Formula; Space group; measured; Functional; Result
Cr4AlB4; Immm; -; r2SCAN meta-GGA; "max. atomic moment 0.63 μB; magnetic polarization J 0.00 T; magnitude of the spin polarization at the Fermi level 0.00 %; magnetic energy difference ΔE = E_other − E_FM (lowest-energy other order) -5 meV per magnetic atom"
Ba2AgO3; Immm; -; GGA-PBEsol; incompressibility 88 GPa
type-I clathrate Ba4Pd3Si20; -; -; r2SCAN meta-GGA; enthalpy of formation -0.33 eV atom⁻¹
half-Heusler ScPtSb; F-43m; -; r2SCAN meta-GGA; "mass density 9.38 g/cm³; E_hull (compound itself excluded from the hull) -265 meV atom⁻¹; E_coh per atom 5.39 eV atom⁻¹"
GaMoF6; R-3; -; r²SCAN+U+rVV10; cell volume per atom 12.2 Å^3/atom
Sr8Be2GeSi5B4O28; #1; -; r2SCAN meta-GGA; total magnetic moment per atom 0.00 μB per atom
Ta2Pb2CS2; #166; -; rev-vdW-DF2; total magnetic moment per atom 0.00 μB per atom
CaSO4; Pmn21; CaSO4 (Cmcm): density = 2.96 g/cm³ (anhydrous), cohesive energy = 2887.8 kJ/mol, or 4.9883 eV per atom (298.15 K, enthalpy of atomisation at 298 K); r²SCAN+rVV10; "mass density 3.00 g/cm³; E_hull (compound itself excluded from the hull) 32 meV atom⁻¹; E_coh per atom 5.19 eV atom⁻¹"